Calculated properties

monoclinic (P21/c) Hf0.5Zr0.5O2 with Al on 6.25% of the cation sites and F on 3.12% of the anion sites (stress-free, one quasi-random Hf15Zr15Al2O62F2 cell) was studied in LDA (remark: not checked against measurements), where its energy relative to the polar Pca21 phase equals -43.6 meV per formula unit.
An O atom (bonded to 2 In and 2 Zn; to 2 In and 3 Zn without the defect; 2.99 Å from the defect) at interstitial H (charge -1; as a hydroxyl; nearest metals Zn at 2.4 Å, Zn at 2.5 Å, In at 2.9 Å, Zn at 3.0 Å and In at 3.1 Å) in non-crystalline In-Zn oxide of metal composition In:Zn = 1:2 was studied in LAK on r²SCAN geometries (remark: such values missed their lab check; a learned potential made the glass; it may ionize in a larger cell; metals trap two of the electrons, and in HSE06 such forms are almost never as stable as charge +1; includes a lasting rearrangement of the glass), where its quadrupole coupling C_Q of ¹⁷O equals 2.86 MHz.
one Ca atom on free-standing monolayer 1H-MoSe2 with two Se vacancies, one in each face and as close as they can be was studied in RPBE on r²SCAN+rVV10 geometries (remark: not checked against measurements), where its barrier to pass through the sheet from where it lands equals 3.97 eV.
Within HSE06, F on O's site next to F on O's site in wurtzite BeO (P63mc) (in its lowest form at each charge) (remark: the pair may not be bound; not checked against measurements) is found to have a transition level above the valence band top at a hydrostatic volume change of -1.5% (+2/0) of 6.780 eV, a transition level above the valence band top at a hydrostatic volume change of +1.5% (+2/0) of 6.713 eV, a transition level above the valence band top at -2% biaxial strain in the (001) plane (+2/0) of 6.926 eV, a transition level above the valence band top at +2% biaxial strain in the (001) plane (+2/0) of 6.483 eV, a transition level above the valence band top at -1% strain under uniaxial stress along [100] in the most favourable orientation (+2/0) of 6.773 eV and a transition level above the valence band top at +1% strain under uniaxial stress along [100] in the most favourable orientation (+2/0) of 6.669 eV.
A ruthenium dopant on a silicon site (Ru_Si) in hafnon (HfSiO₄) was studied in DD-RSH-CAM (remark: less sure for a partly filled d or f shell), where its transition level above valence band (-3/-4) equals 7.53 eV and its transition level below conduction band (-3/-4) equals 1.36 eV.
Within G₀W₀@r²SCAN + r²SCAN relaxation energies, a gold interstitial defect (Auᵢ) in α-AlF₃ (R-3c, #167) (remark: a lower state may be missing; spin-orbit coupling matters here, and is left out; less sure for a partly filled d or f shell; a charge may not be stable; the host's gap may be too narrow; not converged with the cell's size; not checked against measurements) is found to have a transition level above valence band (+1/0) of 9.08 eV.
the gas-phase dissociation FeCpMe(CO)2⁻ → FeCp(CO)2 + CH3⁻ was studied in ωB97M-V//ωB97X-D3(BJ) (remark: not checked against measurements; the double hybrid and the other functionals disagree), where its dissociation energy at 0 K equals 1.99 eV.
A surface O atom (bonded to H and Hf, and to Al of the adsorbate; 0.1 Å above the adsorbate-free surface's top heavy atom) beside the adsorbed product of the step O-H* + AlMe3 → O-AlMe2* + CH4 on hydroxylated m-HfO₂(-111) with terminal and bridging OH coverages of 2.3 and 2.3 nm⁻² (at a coverage of 0.76/nm²) was studied in PBEsol ΔSCF on r²SCAN+rVV10 geometries (remark: its lab check passed, but had no case like this; the product may have lower forms), where its core-level O 1s binding energy (from the vacuum level of the adsorbate-free surface, calibrated to one measured line) equals 537.24 eV and its core-level O 1s binding-energy shift (relative to the substrate's own line) equals 1.89 eV.
the Si–F bond-breaking reaction in the aqueous acid hydrolysis of Si(OH)₃-F by H₃O⁺ (1 M etchant, no further explicit water, associative path) was studied in DLPNO-CCSD(T)/CBS//B3LYP-D4 plus ωB97M-V/SMD solvation (remark: this method missed its lab check; the change with temperature is unreliable; with so few waters the barrier may be far off), where its log10 of the Eyring rate per bond in s⁻¹ (80 °C, 1 mol/L of etchant) equals -10.9 and its log10 of the Eyring rate per bond in s⁻¹ (160 °C, 1 mol/L of etchant) equals -7.7.
The band of the Si-O stretch of OH bonded to Si (mixed with the motion of the slab's own bonds; bend of OH bonded to Si; the higher in wavenumber of 2 such; 6 modes per cell) at the reacting site before the step O-MoOCl3* + H2O → O-MoOCl2(OH)* + HCl (earlier: MoOCl4 binds at O-H and loses Cl as HCl) on α-cristobalite SiO2(101) with 4.9 single silanols per nm² (1.6 nm² cell) was studied in PBEsol (remark: not checked against measurements), where its infrared intensity (per cell, field normal to the surface) equals 570 km/mol.
Within harmonic transition-state theory on RPBE//rev-vdW-DF2, the reaction PtF6* → PtF5* + F* on Si-terminated PtSi(011) (axes b < a < c) precovered with 3.8 CH3 per nm² (cell cross-section 1.58 nm^2) (remark: any barrier to entering the layer is left out; no saddle, as the path falls straight to the products; may be too fast, as any rise to the separated fragments isn't counted; further bonds break past the saddle) is found to have a log10 of the reaction probability per collision from the gas (300 °C, if the layer doesn't block it) of 0.0.
Within harmonic transition-state theory on RPBE//rev-vdW-DF2, CHCHCO* → C₂H₂* + CO* on Ir(100) is found to have a log10 of the forward rate constant in s⁻¹ (200 °C) of 12.3, a log10 of the forward rate constant in s⁻¹ (300 °C) of 12.4, a log10 of the forward rate constant in s⁻¹ (400 °C) of 12.5 and a log10 of the backward rate constant in s⁻¹ (300 °C, per site at unit coverages) of -2.7.